Computed values

Calculations on Lu on Hf's site next to W on Hf's site in monoclinic HfO2 (P21/c) with HSE06 yield a complex binding energy for Fermi level at the host's own trapped hole's level (> 0 is attractive) of 0.07 eV, a complex binding energy for E_F at midgap (> 0 is attractive) of 0.53 eV and a complex binding energy for neutral defects (> 0 is attractive) of 3.31 eV.
Calculations on the Al_Ga–Li_Ga pair in beta-gallia with r2SCAN yield a complex binding energy for (Al_Ga-Li_Ga)[1+] from Al_Ga[0] + Li_Ga[1+] (> 0 is attractive) of 0.06 eV, a complex binding energy for (Al_Ga-Li_Ga)[0] from Al_Ga[0] + Li_Ga[0] (> 0 is attractive) of 0.03 eV, a complex binding energy for (Al_Ga-Li_Ga)[1-] from Al_Ga[0] + Li_Ga[1-] (> 0 is attractive) of 0.02 eV and a complex binding energy for (Al_Ga-Li_Ga)[2-] from Al_Ga[0] + Li_Ga[2-] (> 0 is attractive) of 0.03 eV.
Calculations on the S_O–Na_i pair in quartz (silicon dioxide) (P3221) with HSE06 (remark: the host may rearrange around Na_i(-1)) yield a complex binding energy for (S_O-Na_i)[1-] from S_O[0] + Na_i[1-] (> 0 is attractive) of 1.10 eV.
With HSE06, we obtain for the Hf_In–Mo_In pair in bixbyite indium sesquioxide (remark: Hf_In–Mo_In(+4) may not be converged) a complex binding energy for Fermi level at the host's own trapped hole's level (> 0 is attractive) of -0.93 eV and a complex binding energy for E_F at midgap (> 0 is attractive) of -0.93 eV.